GeS (P63mc); optB86b-vdW; energy of exfoliation 27.7 meV/Å²
Ca4SiTe2 (#122); HSE06; theoretical minimum direct band gap 1.79 eV; theoretical electronic band gap Eg with SOC included 1.56 eV